Relaxed structures from a DFT study of interstitial N near the interface of amorphous HfO2 on amorphous InGaZn4O7

They can include metastable forms and reference structures, such as a clean host or a free molecule. Learned potentials proposed many of the starting structures, and made any amorphous part.

A periodic cell (Ga11Hf40In11NO157Zn44, charge +3), relaxed in r2SCAN:
264
Lattice="11 0 0 0 11 0 0 0 26.5684" pbc="T T T"
O 4.642 8.617 0.208
N 5.905 8.722 0.541
O 10.964 7.183 0.589
O 2.934 6.525 0.709
In 1.437 2.387 0.927
O 9.459 9.503 0.94
Zn 7.709 6.448 1.128
Zn 0.042 10.695 1.09
Zn 5.297 1.841 1.308
O 6.175 5.308 1.335
O 5.32 10.947 1.364
O 1.258 4.391 1.472
O 6.297 8.053 1.462
O 1.845 9.884 1.503
Zn 2.6 8.195 1.731
In 7.697 10.567 1.655
Zn 4.471 5.923 2.029
O 10.818 1.439 2.136
Zn 10.128 7.966 2.224
Zn 3.434 10.86 2.153
O 2.715 1.701 2.471
O 5.358 3.111 2.637
O 8.557 6.98 2.705
O 8.901 3.935 2.754
Zn 6.941 4.117 2.755
O 7.74 1.206 2.914
O 4.047 7.636 2.932
Ga 9.294 2.188 3.018
Zn 1.475 5.057 3.223
O 3.469 5.268 3.637
O 7.027 9.689 3.561
Zn 1.044 1.716 3.73
O 0.196 6.417 3.719
Zn 5.388 8.725 3.706
In 3.726 3.121 3.841
O 10.287 9.106 3.944
O 4.191 10.418 3.997
Zn 6.075 0.432 4.23
In 9.081 5.601 4.165
O 1.712 3.42 4.45
O 7.083 4.847 4.609
O 2.203 8.34 4.627
O 10.098 1.8 4.691
Ga 3.488 6.858 4.725
Zn 8.327 8.82 4.743
Ga 0.431 7.884 4.805
Zn 10.287 10.867 4.814
O 1.4 0.244 5.111
O 5.076 2.04 5.074
Ga 2.851 9.993 5.185
O 5.143 7.522 5.432
Zn 6.409 3.352 5.547
O 8.3 7.151 5.675
Zn 1.07 4.654 5.911
O 10.078 4.92 5.909
Zn 6.546 6.153 6.062
O 8.949 10.282 6.114
Zn 9.64 3.029 6.237
O 2.472 6.052 6.229
O 6.137 10.825 6.246
Ga 1.248 1.366 6.636
O 0.134 7.864 6.609
O 7.825 2.393 6.743
Zn 4.761 1.181 6.771
Zn 5.421 9.006 6.767
Ga 7.767 0.472 6.933
O 5.392 4.586 6.865
O 3.428 9.506 6.894
O 0.567 3.019 6.973
O 2.915 1.116 7.383
In 9.479 6.556 7.365
Zn 10.35 9.54 7.462
O 0.049 0.385 7.645
Zn 3.734 5.247 7.563
Zn 1.95 7.615 7.637
O 7.674 5.503 7.995
O 6.359 8.308 8.314
In 6.608 3.662 8.431
O 5.276 2.014 8.467
Ga 2.708 10.47 8.46
O 7.715 0.252 8.735
O 10.769 5.602 8.736
O 1.388 9.178 8.741
Zn 0.683 3.9 8.768
O 3.46 6.92 8.831
O 9.427 8.377 8.764
O 2.65 4.155 8.898
Zn 3.355 2.353 9.183
Ga 0.243 0.952 9.409
Zn 4.658 8.357 9.444
In 6.775 6.459 9.616
O 4.216 10.253 9.592
Zn 5.762 0.577 9.66
O 2.05 0.795 9.795
O 10.674 2.617 9.809
In 7.738 9.349 9.795
O 5.355 4.911 10
Zn 8.304 1.372 10.405
O 7.388 3.134 10.404
In 10.974 8.981 10.363
O 10.107 10.906 10.355
In 3.305 5.529 10.469
Ga 10.326 5.947 10.467
O 6.085 8.022 10.832
O 8.472 6.144 10.874
O 4.109 2.097 11.008
O 0.609 7.133 11.035
O 6.942 -0.001 11.09
Zn 5.597 3.367 11.358
In 3.327 0.006 11.516
O 8.972 8.887 11.5
Zn 8.453 4.287 11.625
O 10.452 4.576 11.716
Zn 10.792 2.648 11.768
O 1.583 9.81 11.888
O 2.308 4.603 12.078
O 3.736 6.923 12.066
Zn 2.095 7.979 12.17
Zn 9.402 10.664 12.233
O 9.1 1.632 12.278
Zn 2.776 2.681 12.39
Zn 8.316 7.407 12.541
Ga 5.186 7.981 12.553
O 4.714 9.765 12.562
Zn 6.378 10.808 12.93
O 1.04 1.842 12.965
O 5.151 4.031 13.145
Zn 0.579 5.467 13.075
O 3.722 0.974 13.432
O 6.555 7.05 13.396
O 8.193 4.136 13.549
Zn 3.502 5.137 13.605
Zn 1.035 10.901 13.679
O 6.548 1.639 13.76
Ga 8.275 2.302 13.839
O 1.388 7.148 13.759
Zn 6.491 5.111 13.947
O 9.56 6.688 13.869
O 10.208 10.009 13.861
Zn 10.744 8.159 14.303
O 7.151 9.606 14.266
O 2.968 3.233 14.404
O 10.94 4.296 14.634
Zn 4.073 10.287 14.58
Hf 4.816 2.253 14.66
O 4.511 8.239 14.705
O 2.174 9.762 14.858
Hf 1.145 2.721 14.971
O 9.307 1.553 15.165
Hf 9.283 5.285 15.323
Hf 8.73 10.355 15.345
O 3.11 5.791 15.406
Hf 2.569 7.748 15.393
Hf 6.5 7.867 15.499
O 0.969 0.897 15.612
O 7.258 5.921 15.592
O 4.753 0.707 15.999
O 5.122 3.798 16.017
O 0.633 7.979 16.139
O 8.458 8.371 16.09
O 8.193 3.794 16.221
O 7.518 0.486 16.523
O 10.228 10.037 16.609
O 1.837 3.337 16.81
Hf 1.294 10.303 16.847
O 5.36 6.575 16.997
O 5.862 9.113 17
Hf 3.392 4.653 17.065
O 9.801 6.049 17.123
Hf 8.726 2.087 17.181
O 2.881 8.797 17.173
Hf 6.58 4.736 17.333
Hf 10.072 8.066 17.425
Hf 5.827 0.075 17.636
O 10.244 3.534 18.048
O 1.933 0.701 18.097
Hf 4.447 7.948 18.154
O 10.135 1.058 18.286
O 7.223 2.874 18.295
O 2.938 6.231 18.278
Hf 0.903 2.319 18.491
O 4.868 4.279 18.48
O 0.294 9.42 18.634
O 7.662 5.869 18.746
O 8.721 8.675 18.894
O 7.466 0.284 18.986
O 4.716 9.888 18.966
Hf 9.56 5.115 19.148
O 5.061 1.507 19.204
O 2.291 3.796 19.241
O 0.276 6.876 19.33
Hf 9.341 10.621 19.529
O 5.571 7.383 19.807
Hf 1.846 5.706 20.01
Hf 4.158 3.237 20.055
Hf 7.175 2.001 20.241
Hf 7.624 7.599 20.172
Hf 1.026 8.776 20.346
O 8.604 3.656 20.351
O 0.599 2.018 20.515
Hf 4.324 10.98 20.547
O 2.729 7.597 20.593
O 2.37 10.306 20.586
O 10.923 4.685 20.716
O 8.937 1.134 20.82
O 8.97 6.396 20.909
O 10.851 10.367 21.037
O 5.872 3.415 21.104
O 3.578 5.07 21.142
O 3.304 1.677 21.204
O 8.364 9.518 21.281
O 6.149 0.524 21.402
Hf 9.962 2.751 21.532
Hf 4.655 7.393 21.631
Hf 1.532 0.728 21.803
O 4.715 9.428 21.872
O 6.719 7.932 22.076
O 10.893 8.017 22.076
O 1.354 6.002 22.311
Hf 10.218 5.897 22.402
Hf 6.703 9.98 22.524
O 7.887 2.579 22.685
O 5.699 5.921 22.716
Hf 9.9 9.903 22.845
O 10.791 1.179 22.95
Hf 6.519 4.099 22.923
O 1.514 9.769 23.024
O 1.796 3.338 23.062
Hf 2.963 4.826 23.077
O 10.293 3.953 23.176
O 3.482 7.172 23.345
O 8.25 5.536 23.434
Hf 1.466 7.767 23.467
O 8.249 10.911 23.527
O 4.593 3.611 23.621
O 2.263 1.02 23.787
O 8.78 8.325 23.833
Hf 7.073 7.118 24.056
O 5.659 0.897 24.255
O 6.049 9.046 24.403
Hf 0.455 2.552 24.481
O 10.97 6.797 24.526
Hf 7.783 1.579 24.561
Hf 3.848 2.066 24.729
O 10.77 9.67 24.801
O 7.116 3.614 24.944
Zn 9.063 4.234 24.861
O 2.445 5.62 24.95
Hf 1.777 10.486 25.023
O 9.513 2.16 25.143
O 5.571 6.257 25.325
O 2.322 8.513 25.258
Hf 3.778 7.067 25.463
O 2.205 2.927 25.647
O 10.84 4.225 25.714
Hf 9.801 8.126 25.67
Hf 5.537 10.523 25.734
O 3.607 0.148 25.762
O 8.129 7.013 25.936
O 0.731 0.838 26.137
Zn 5.834 4.423 26.183
O 7.318 0.375 26.279
O 4.827 2.773 26.323
Hf 1.017 5.607 26.456

A periodic cell (Ga11Hf40In11NO157Zn44, charge +3), relaxed in r2SCAN:
264
Lattice="11 0 0 0 11 0 0 0 26.5684" pbc="T T T"
O 7.482 8.865 0.044
O 4.635 8.607 0.301
O 2.936 6.623 0.561
O 0.095 7.33 0.622
In 1.589 2.52 0.82
Zn 1.9 8.298 0.904
Zn 7.373 6.971 0.955
O 9.716 9.612 1.091
Zn 0.096 10.925 1.065
Zn 5.893 1.762 1.238
O 1.475 4.519 1.365
O 6.046 5.56 1.355
N 5.238 8.384 1.41
O 1.847 10.061 1.446
O 5.396 10.852 1.422
In 7.746 10.333 1.608
Zn 4.196 5.822 1.821
O 10.861 1.667 2.025
Zn 3.506 10.888 2.034
O 4.453 8.046 2.328
Zn 10.11 8.003 2.279
O 2.718 1.718 2.416
O 5.432 3.145 2.504
O 8.453 7.079 2.592
O 7.719 1.17 2.716
O 8.824 3.979 2.728
Zn 6.885 4.36 2.679
Ga 9.244 2.222 2.878
Zn 1.438 5.139 3.14
Zn 1.04 1.783 3.647
O 3.45 5.524 3.582
O 7.08 9.681 3.612
In 3.775 3.131 3.664
O 0.135 6.447 3.687
Zn 5.454 8.769 3.975
O 10.338 9.109 4.017
O 4.208 10.362 3.951
Zn 6.112 0.457 4.11
In 9.016 5.675 4.075
O 1.782 3.501 4.328
O 10.068 1.81 4.569
O 7.035 4.901 4.594
O 2.301 8.249 4.573
Ga 0.489 7.872 4.807
Zn 8.38 8.858 4.796
Zn 10.302 10.901 4.787
O 1.42 0.266 5.05
O 5.076 2.044 4.977
Ga 3.406 6.749 5.006
Ga 2.85 9.981 5.119
O 5.076 7.497 5.412
Zn 6.39 3.365 5.485
O 8.274 7.16 5.667
Zn 1.013 4.591 5.824
O 10.036 4.917 5.831
Zn 9.603 3.019 6.119
Zn 6.559 6.147 6.095
O 8.986 10.315 6.128
O 6.138 10.827 6.191
O 2.409 5.912 6.342
Ga 1.271 1.342 6.608
O 0.143 7.819 6.602
Zn 4.742 1.177 6.69
O 7.808 2.388 6.698
Zn 5.389 9.064 6.831
O 3.463 9.6 6.831
Ga 7.75 0.466 6.915
O 0.536 2.988 6.899
O 5.406 4.598 6.867
In 9.48 6.529 7.323
O 2.921 1.141 7.383
Zn 10.366 9.516 7.465
O 0.107 0.344 7.635
Zn 3.754 5.163 7.654
O 7.73 5.45 7.995
Zn 1.652 7.312 7.96
O 6.32 8.222 8.273
O 5.294 1.976 8.414
In 6.637 3.609 8.405
Ga 2.698 10.41 8.427
O 7.688 0.208 8.713
Zn 0.715 3.887 8.703
O 10.97 5.716 8.665
O 1.369 9.12 8.748
O 9.417 8.351 8.75
O 2.664 4.092 8.941
O 3.403 6.844 8.874
Zn 3.371 2.285 9.165
Ga 0.263 0.944 9.392
Zn 4.63 8.275 9.465
Zn 5.754 0.536 9.629
In 6.806 6.417 9.604
O 4.217 10.188 9.56
O 2.062 0.726 9.78
O 10.727 2.626 9.769
In 7.732 9.317 9.795
O 5.384 4.872 9.982
O 10.094 10.936 10.347
Zn 8.302 1.324 10.419
O 7.416 3.102 10.385
Ga 10.388 5.947 10.421
In 10.975 9.011 10.401
In 3.347 5.462 10.525
O 8.534 6.126 10.822
O 6.127 7.998 10.805
O 4.135 2.052 10.987
O 0.635 7.146 11.007
O 6.935 10.978 11.082
Zn 5.629 3.314 11.358
O 8.994 8.893 11.498
In 3.349 10.964 11.504
Zn 8.497 4.267 11.597
Zn 10.815 2.629 11.743
O 10.499 4.567 11.66
O 1.586 9.793 11.89
O 3.764 6.955 11.999
O 2.335 4.566 12.118
Zn 2.11 7.958 12.169
O 9.117 1.624 12.286
Zn 9.415 10.662 12.269
Zn 2.798 2.624 12.398
Zn 8.36 7.39 12.524
O 4.751 9.748 12.548
Ga 5.216 7.966 12.558
O 1.048 1.805 12.943
Zn 6.405 10.799 12.945
O 5.157 4.006 13.135
Zn 0.572 5.446 13.087
O 3.751 0.945 13.418
O 6.602 7.043 13.371
O 8.201 4.119 13.51
Zn 3.495 5.044 13.673
Zn 1.052 10.863 13.687
O 6.569 1.629 13.773
O 9.597 6.656 13.842
O 1.413 7.117 13.752
Ga 8.3 2.291 13.863
Zn 6.501 5.105 13.913
O 10.221 9.975 13.884
Zn 10.766 8.123 14.339
O 7.187 9.609 14.29
O 2.962 3.169 14.416
O 10.927 4.25 14.606
Zn 4.092 10.26 14.575
Hf 4.83 2.226 14.679
O 4.548 8.204 14.682
O 2.2 9.716 14.841
Hf 1.125 2.666 14.969
O 9.342 1.539 15.184
Hf 9.273 5.254 15.302
O 3.104 5.752 15.43
Hf 2.597 7.716 15.392
Hf 8.772 10.319 15.401
Hf 6.53 7.861 15.516
O 0.998 0.834 15.598
O 7.253 5.901 15.566
O 4.772 0.676 16.002
O 5.093 3.771 16.027
O 8.488 8.343 16.114
O 8.17 3.76 16.186
O 0.664 7.927 16.152
O 7.553 0.463 16.563
O 10.28 9.982 16.664
O 1.799 3.293 16.796
Hf 1.334 10.26 16.866
O 5.386 6.592 16.996
O 5.894 9.108 17.027
Hf 3.353 4.612 17.096
O 9.779 6.014 17.08
O 2.928 8.786 17.145
Hf 8.729 2.092 17.208
Hf 6.577 4.741 17.33
Hf 10.131 8.005 17.486
Hf 5.842 0.072 17.659
O 1.926 0.68 18.113
O 10.226 3.51 18.057
Hf 4.47 7.945 18.167
O 10.125 1.024 18.309
O 7.241 2.896 18.318
O 2.937 6.235 18.281
Hf 0.88 2.292 18.508
O 4.864 4.301 18.471
O 7.66 5.871 18.722
O 0.425 9.315 18.675
O 8.764 8.695 18.93
O 7.45 0.3 19.041
O 4.69 9.909 18.97
Hf 9.552 5.129 19.14
O 5.079 1.528 19.207
O 2.283 3.819 19.179
O 0.173 6.722 19.213
Hf 9.307 10.64 19.598
O 5.555 7.389 19.839
Hf 4.151 3.263 20.049
Hf 1.812 5.719 19.987
Hf 7.614 7.647 20.208
Hf 7.171 2.035 20.289
O 8.61 3.674 20.393
O 0.559 2.023 20.518
Hf 1.064 8.872 20.46
Hf 4.335 0.026 20.554
O 2.686 7.576 20.59
O 2.374 10.363 20.694
O 10.896 4.68 20.774
O 8.931 1.171 20.873
O 8.97 6.428 20.864
O 5.867 3.494 21.076
O 10.819 10.396 21.089
O 3.294 1.734 21.151
O 3.458 4.97 21.208
O 8.321 9.547 21.333
O 6.137 0.558 21.447
Hf 9.959 2.792 21.579
Hf 4.625 7.429 21.68
O 4.741 9.458 21.831
Hf 1.539 0.835 21.878
O 6.708 7.915 22.109
O 10.838 7.998 22.122
Hf 10.156 5.889 22.394
O 1.318 5.977 22.384
Hf 6.66 10.004 22.595
O 7.799 2.593 22.689
O 5.529 5.952 22.826
O 1.556 3.133 22.868
Hf 6.47 4.137 22.92
Hf 9.907 9.939 22.941
O 10.777 1.141 23.047
Hf 2.78 4.582 23.08
O 1.372 9.766 23.08
O 8.126 5.566 23.245
O 10.167 3.994 23.276
O 3.408 7.493 23.339
O 4.527 3.49 23.576
Hf 1.352 7.734 23.553
O 8.233 10.925 23.618
O 2.52 0.903 23.73
O 8.672 8.38 23.95
Hf 7.057 7.095 24.091
O 5.721 0.714 24.278
O 5.826 8.894 24.385
Hf 0.318 2.584 24.546
Hf 7.765 1.658 24.595
O 10.899 6.77 24.62
Hf 4.015 1.93 24.803
O 2.468 5.726 24.818
O 7.105 3.694 24.948
O 10.722 9.632 24.908
Hf 1.818 10.516 25.013
Zn 8.97 4.615 25.064
O 9.483 2.135 25.253
Hf 3.882 7.186 25.296
O 2.275 2.995 25.448
O 5.602 6.255 25.403
O 2.217 8.522 25.385
O 10.834 4.226 25.794
O 8.368 6.476 25.818
Hf 9.53 8.267 25.841
Hf 5.715 10.353 25.849
O 3.715 10.998 25.81
O 0.814 0.962 26.044
Zn 5.84 4.438 26.262
Hf 1.01 5.702 26.302
O 7.226 0.663 26.409
O 4.924 2.72 26.387

A periodic cell (Ga11Hf40In11NO157Zn44, charge +3), relaxed in r2SCAN:
264
Lattice="11 0 0 0 11 0 0 0 26.5684" pbc="T T T"
O 4.264 8.93 0.396
O 0.172 7.292 0.626
O 3.011 6.569 0.66
O 6.486 8.709 0.771
In 1.429 2.453 0.902
N 5.253 8.037 0.879
Zn 2.045 8.262 0.947
O 9.448 9.496 0.917
Zn 10.893 10.837 0.968
Zn 7.511 6.822 1.114
O 6.245 5.384 1.222
O 1.703 10.048 1.338
Zn 5.267 1.966 1.411
O 1.388 4.466 1.419
O 5.28 0.099 1.463
In 7.588 10.485 1.681
Zn 4.406 5.73 1.923
O 10.742 1.536 2.063
Zn 3.366 10.83 2.055
O 4.976 7.706 2.178
Zn 10.102 8.015 2.216
O 2.647 1.712 2.484
O 5.072 3.51 2.465
Zn 6.878 4.241 2.669
O 8.476 7.13 2.726
O 7.621 1.277 2.819
O 8.831 3.974 2.753
Ga 9.202 2.216 2.957
Zn 1.428 5.197 3.142
O 3.387 5.545 3.64
O 7.034 9.748 3.636
Zn 0.97 1.751 3.681
O 0.098 6.444 3.724
Zn 5.375 8.769 3.721
In 3.612 3.196 3.819
O 4.133 10.353 3.916
O 10.297 9.136 3.954
In 9.002 5.649 4.118
Zn 6.031 0.455 4.159
O 1.633 3.517 4.372
O 10.042 1.811 4.628
O 6.995 4.882 4.552
O 2.237 8.281 4.56
Zn 8.329 8.813 4.726
Ga 0.427 7.904 4.793
Zn 10.251 10.89 4.807
O 5.028 2.092 4.963
Ga 3.354 6.802 5.01
O 1.374 0.26 5.077
Ga 2.813 9.987 5.133
O 5.036 7.567 5.331
Zn 6.373 3.38 5.518
O 8.203 7.156 5.684
Zn 0.957 4.646 5.864
O 9.984 4.929 5.885
Zn 6.465 6.195 5.977
O 8.93 10.292 6.118
Zn 9.582 3.025 6.182
O 6.087 10.867 6.197
O 2.366 5.965 6.373
Ga 1.224 1.363 6.618
O 0.073 7.851 6.585
Zn 4.705 1.208 6.694
O 7.773 2.397 6.701
Zn 5.382 9.06 6.759
O 3.445 9.611 6.832
Ga 7.72 0.47 6.902
O 0.507 3.014 6.936
O 5.397 4.667 6.858
In 9.425 6.556 7.34
O 2.886 1.162 7.373
Zn 10.319 9.535 7.464
O 0.048 0.37 7.634
Zn 3.738 5.213 7.66
Zn 1.596 7.311 7.967
O 7.759 5.424 8.075
O 6.292 8.245 8.252
O 5.264 2.019 8.405
In 6.616 3.643 8.419
Ga 2.675 10.421 8.42
O 7.662 0.228 8.703
Zn 0.701 3.926 8.726
O 10.974 5.77 8.671
O 1.338 9.134 8.735
O 9.386 8.365 8.76
O 2.652 4.12 8.939
O 3.377 6.872 8.891
Zn 3.339 2.308 9.163
Ga 0.237 0.971 9.388
Zn 4.617 8.306 9.425
Zn 5.732 0.563 9.605
In 6.793 6.441 9.608
O 4.196 10.216 9.552
O 2.037 0.742 9.768
O 10.712 2.653 9.777
In 7.705 9.339 9.792
O 5.368 4.893 9.983
O 10.074 10.952 10.336
Zn 8.276 1.346 10.413
O 7.396 3.121 10.397
Ga 10.37 5.982 10.427
In 10.961 9.033 10.401
In 3.337 5.483 10.529
O 8.52 6.159 10.845
O 6.095 8.02 10.794
O 4.116 2.071 10.978
O 0.614 7.177 11.032
O 6.905 0.001 11.066
Zn 5.614 3.33 11.359
O 8.97 8.919 11.497
In 3.342 10.984 11.494
Zn 8.485 4.294 11.595
Zn 10.809 2.658 11.746
O 10.489 4.595 11.659
O 1.586 9.811 11.887
O 3.756 6.938 12.047
O 2.32 4.582 12.117
Zn 2.112 7.979 12.174
Zn 9.41 10.688 12.25
O 9.11 1.646 12.267
Zn 2.792 2.647 12.397
Zn 8.358 7.414 12.538
O 4.732 9.755 12.549
Ga 5.21 7.976 12.551
O 1.039 1.837 12.95
Zn 6.388 10.813 12.927
O 5.158 4.026 13.133
Zn 0.57 5.47 13.082
O 3.741 0.966 13.406
O 6.592 7.048 13.369
O 8.213 4.144 13.516
Zn 3.502 5.091 13.655
Zn 1.058 10.895 13.686
O 6.568 1.645 13.753
Ga 8.296 2.316 13.84
O 1.417 7.137 13.761
Zn 6.511 5.11 13.923
O 9.6 6.685 13.858
O 10.229 10 13.854
Zn 10.781 8.157 14.318
O 7.175 9.609 14.256
O 2.97 3.199 14.413
O 10.938 4.286 14.62
Zn 4.093 10.277 14.57
Hf 4.832 2.242 14.666
O 4.542 8.216 14.687
O 2.203 9.742 14.851
Hf 1.14 2.704 14.972
O 9.342 1.554 15.15
Hf 9.298 5.293 15.332
Hf 8.754 10.349 15.344
O 3.117 5.772 15.431
Hf 2.6 7.735 15.404
Hf 6.516 7.861 15.504
O 1.002 0.87 15.593
O 7.273 5.914 15.574
O 4.776 0.684 15.981
O 5.113 3.777 16.014
O 0.664 7.974 16.149
O 8.484 8.367 16.089
O 8.214 3.785 16.197
O 7.548 0.487 16.514
O 10.258 10.031 16.605
O 1.821 3.327 16.807
Hf 1.327 10.293 16.856
O 5.392 6.581 17.001
O 5.888 9.111 16.995
Hf 3.393 4.625 17.091
O 9.837 6.055 17.124
Hf 8.754 2.089 17.173
O 2.92 8.787 17.171
Hf 6.601 4.731 17.339
Hf 10.093 8.071 17.432
Hf 5.855 0.071 17.633
O 1.948 0.71 18.091
O 10.248 3.532 18.056
Hf 4.48 7.937 18.176
O 10.156 1.054 18.283
O 7.247 2.849 18.283
O 2.976 6.224 18.288
Hf 0.911 2.32 18.506
O 4.889 4.266 18.481
O 0.32 9.424 18.645
O 7.682 5.798 18.714
O 8.758 8.67 18.917
O 4.716 9.896 18.941
O 7.489 0.257 18.984
O 5.082 1.505 19.193
O 2.317 3.799 19.225
Hf 9.548 5.115 19.157
O 0.323 6.894 19.372
Hf 9.372 10.618 19.535
O 5.668 7.473 19.831
Hf 1.889 5.698 20.034
Hf 4.185 3.235 20.068
Hf 7.2 1.987 20.232
Hf 7.675 7.731 20.31
O 8.622 3.65 20.364
Hf 1.044 8.747 20.359
O 0.615 2.014 20.529
Hf 4.323 10.983 20.52
O 2.79 7.604 20.562
O 2.375 10.296 20.565
O 10.944 4.692 20.73
O 8.964 1.121 20.815
O 8.99 6.42 20.912
O 5.906 3.392 21.087
O 3.611 5.062 21.139
O 10.868 10.337 21.063
O 3.308 1.67 21.195
O 8.36 9.525 21.306
O 6.163 0.517 21.383
Hf 9.968 2.734 21.557
Hf 4.684 7.432 21.634
Hf 1.545 0.698 21.802
O 4.686 9.484 21.891
O 10.925 8.002 22.138
O 6.695 8.043 22.214
O 1.433 6.016 22.317
Hf 10.281 5.886 22.377
O 5.753 5.905 22.581
O 7.91 2.539 22.674
Hf 6.557 10.103 22.685
O 10.82 1.185 22.944
Hf 6.594 4.094 22.895
Hf 9.868 9.897 22.857
O 1.894 3.415 23.132
Hf 3.102 4.866 23.12
O 1.605 9.751 23.061
O 10.344 3.95 23.183
O 8.302 5.535 23.397
O 3.575 7.297 23.357
Hf 1.536 7.747 23.516
O 4.688 3.556 23.594
O 8.259 10.913 23.552
O 2.264 1.048 23.782
O 8.771 8.354 23.893
Hf 7.104 7.072 24.066
O 5.709 0.593 24.182
Hf 0.531 2.55 24.466
Hf 7.791 1.558 24.632
O 0.017 6.775 24.593
O 5.769 8.802 24.634
Hf 3.902 2.033 24.72
O 10.773 9.692 24.808
O 7.206 3.604 24.905
Zn 9.136 4.227 24.87
O 2.574 5.779 24.908
Hf 1.775 10.513 25.033
O 9.54 2.153 25.115
O 5.593 6.078 25.166
O 2.263 8.509 25.341
Hf 4.055 7.283 25.481
O 2.349 2.95 25.664
O 10.951 4.186 25.727
Hf 9.813 8.128 25.682
O 3.616 0.164 25.753
O 8.232 6.903 25.905
Hf 5.515 10.422 25.92
O 0.723 0.952 26.057
O 5.06 2.633 26.227
Zn 5.935 4.383 26.155
O 7.318 0.321 26.294
Hf 1.137 5.641 26.34
